Ni2SnSb (space group P-6m2), +0.75% biaxial strain in the (11-20) plane
functional: PET-OMat-S (machine-learned potential)
total energy per atom referenced to zero strain: 0.866 meV per atom
⟨σ∥⟩ (tension positive): 1.036 GPa

Pd5Au2Cu (space group I4/mmm), +0.75% uniaxial strain along [100]
functional: SevenNet-0 (machine-learned potential)
total energy per atom referenced to zero strain: 0.246 meV per atom
uniaxial stress (+ tensile, − compressive): 0.647 GPa